H–Na pair (neutral atoms, isolated), energetically most favorable electronic state identified by scalar-relativistic r²SCAN => energy of the highest occupied orbital at an internuclear distance of 0.25 Å -4.63 eV, energy of the highest occupied orbital at an internuclear distance of 0.3 Å -4.63 eV, energy of the highest occupied orbital at an internuclear distance of 0.35 Å -4.62 eV, energy of the highest occupied orbital at an internuclear distance of 0.4 Å -4.62 eV, energy of the highest occupied orbital at an internuclear distance of 0.45 Å -4.61 eV, energy of the highest occupied orbital at an internuclear distance of 0.5 Å -4.60 eV
Li–Sr pair (neutral atoms, isolated), energetically most favorable electronic state identified by scalar-relativistic r²SCAN => energy of the highest occupied orbital at an internuclear distance of 0.8 Å -2.86 eV, energy of the highest occupied orbital at an internuclear distance of 0.9 Å -2.76 eV, energy of the highest occupied orbital at an internuclear distance of 1 Å -2.72 eV, energy of the highest occupied orbital at an internuclear distance of 1.1 Å -2.72 eV, energy of the highest occupied orbital at an internuclear distance of 1.2 Å -2.73 eV, energy of the highest occupied orbital at an internuclear distance of 1.3 Å -2.75 eV
H–Ni pair (neutral atoms, isolated), energetically most favorable electronic state identified by scalar-relativistic r²SCAN => energy of the highest occupied orbital at an internuclear distance of 1.2 Å -5.04 eV
Be–Ne pair (neutral atoms, isolated), energetically most favorable electronic state identified by scalar-relativistic r²SCAN => energy of the highest occupied orbital at an internuclear distance of 0.25 Å -3.76 eV, energy of the highest occupied orbital at an internuclear distance of 0.3 Å -3.73 eV, energy of the highest occupied orbital at an internuclear distance of 0.35 Å -3.72 eV, energy of the highest occupied orbital at an internuclear distance of 0.4 Å -3.19 eV, energy of the highest occupied orbital at an internuclear distance of 0.45 Å -2.33 eV, energy of the highest occupied orbital at an internuclear distance of 0.5 Å -3.93 eV
Ar–V pair (neutral atoms, isolated), energetically most favorable electronic state identified by scalar-relativistic r²SCAN => energy of the highest occupied orbital at an internuclear distance of 1.1 Å -4.07 eV, energy of the highest occupied orbital at an internuclear distance of 1.2 Å -3.77 eV, energy of the highest occupied orbital at an internuclear distance of 1.3 Å -3.51 eV, energy of the highest occupied orbital at an internuclear distance of 1.4 Å -3.28 eV, energy of the highest occupied orbital at an internuclear distance of 1.5 Å -3.02 eV, energy of the highest occupied orbital at an internuclear distance of 1.6 Å -2.83 eV
He–Cr pair (neutral atoms, isolated), energetically most favorable electronic state identified by scalar-relativistic r²SCAN => energy of the highest occupied orbital at an internuclear distance of 0.05 Å -3.80 eV, energy of the highest occupied orbital at an internuclear distance of 0.07 Å -3.29 eV, energy of the highest occupied orbital at an internuclear distance of 0.1 Å -2.89 eV, energy of the highest occupied orbital at an internuclear distance of 0.125 Å -2.94 eV, energy of the highest occupied orbital at an internuclear distance of 0.15 Å -3.10 eV, energy of the highest occupied orbital at an internuclear distance of 0.2 Å -3.63 eV
Fe–In pair (neutral atoms, isolated), energetically most favorable electronic state identified by scalar-relativistic r²SCAN => energy of the highest occupied orbital at an internuclear distance of 2.2 Å -4.18 eV, energy of the highest occupied orbital at an internuclear distance of 2.4 Å -4.29 eV
an isolated pair of neutral P and Bi atoms, lowest electronic state found by scalar-relativistic r²SCAN => energy of the highest occupied orbital at an internuclear distance of 2.2 Å -6.42 eV
an isolated pair of neutral Mg and Re atoms, lowest electronic state found by scalar-relativistic r²SCAN => energy of the highest occupied orbital at an internuclear distance of 2 Å -3.53 eV, energy of the highest occupied orbital at an internuclear distance of 2.2 Å -4.08 eV, energy of the highest occupied orbital at an internuclear distance of 2.4 Å -3.72 eV, energy of the highest occupied orbital at an internuclear distance of 2.6 Å -3.43 eV
Ti–Cd pair (neutral atoms, isolated), energetically most favorable electronic state identified by scalar-relativistic r²SCAN => energy of the highest occupied orbital at an internuclear distance of 0.3 Å -3.72 eV, energy of the highest occupied orbital at an internuclear distance of 0.35 Å -3.38 eV, energy of the highest occupied orbital at an internuclear distance of 0.4 Å -3.80 eV, energy of the highest occupied orbital at an internuclear distance of 0.45 Å -3.65 eV, energy of the highest occupied orbital at an internuclear distance of 0.5 Å -3.47 eV, energy of the highest occupied orbital at an internuclear distance of 0.6 Å -4.03 eV
V–Te pair (neutral atoms, isolated), energetically most favorable electronic state identified by scalar-relativistic r²SCAN => energy of the highest occupied orbital at an internuclear distance of 1.3 Å -4.19 eV, energy of the highest occupied orbital at an internuclear distance of 1.4 Å -3.69 eV, energy of the highest occupied orbital at an internuclear distance of 1.5 Å -4.08 eV, energy of the highest occupied orbital at an internuclear distance of 1.6 Å -4.33 eV, energy of the highest occupied orbital at an internuclear distance of 1.8 Å -4.04 eV, energy of the highest occupied orbital at an internuclear distance of 2 Å -4.18 eV
Cu–Bi pair (neutral atoms, isolated), energetically most favorable electronic state identified by scalar-relativistic r²SCAN => energy of the highest occupied orbital at an internuclear distance of 0.8 Å -7.07 eV, energy of the highest occupied orbital at an internuclear distance of 0.9 Å -6.98 eV, energy of the highest occupied orbital at an internuclear distance of 1 Å -5.96 eV, energy of the highest occupied orbital at an internuclear distance of 1.1 Å -5.59 eV, energy of the highest occupied orbital at an internuclear distance of 1.2 Å -5.21 eV, energy of the highest occupied orbital at an internuclear distance of 1.3 Å -4.90 eV
Ar–Lu pair (neutral atoms, isolated), energetically most favorable electronic state identified by scalar-relativistic r²SCAN => energy of the highest occupied orbital at an internuclear distance of 2.2 Å -2.34 eV, energy of the highest occupied orbital at an internuclear distance of 2.4 Å -2.37 eV, energy of the highest occupied orbital at an internuclear distance of 2.6 Å -2.37 eV, energy of the highest occupied orbital at an internuclear distance of 2.8 Å -2.44 eV, energy of the highest occupied orbital at an internuclear distance of 3 Å -2.49 eV, energy of the highest occupied orbital at an internuclear distance of 3.25 Å -2.53 eV
Al–Cl pair (neutral atoms, isolated), energetically most favorable electronic state identified by scalar-relativistic r²SCAN => energy of the highest occupied orbital at an internuclear distance of 1.5 Å -5.01 eV, energy of the highest occupied orbital at an internuclear distance of 1.6 Å -5.18 eV, energy of the highest occupied orbital at an internuclear distance of 1.8 Å -5.55 eV
Sb–W pair (neutral atoms, isolated), energetically most favorable electronic state identified by scalar-relativistic r²SCAN => energy of the highest occupied orbital at an internuclear distance of 1.5 Å -4.50 eV, energy of the highest occupied orbital at an internuclear distance of 1.6 Å -4.50 eV, energy of the highest occupied orbital at an internuclear distance of 1.8 Å -4.93 eV, energy of the highest occupied orbital at an internuclear distance of 2 Å -4.98 eV, energy of the highest occupied orbital at an internuclear distance of 2.2 Å -5.02 eV, energy of the highest occupied orbital at an internuclear distance of 2.4 Å -5.09 eV
Tc–Te pair (neutral atoms, isolated), energetically most favorable electronic state identified by scalar-relativistic r²SCAN => energy of the highest occupied orbital at an internuclear distance of 0.8 Å -3.43 eV, energy of the highest occupied orbital at an internuclear distance of 0.9 Å -4.49 eV, energy of the highest occupied orbital at an internuclear distance of 1 Å -4.98 eV, energy of the highest occupied orbital at an internuclear distance of 1.1 Å -4.88 eV, energy of the highest occupied orbital at an internuclear distance of 1.2 Å -4.49 eV, energy of the highest occupied orbital at an internuclear distance of 1.3 Å -3.81 eV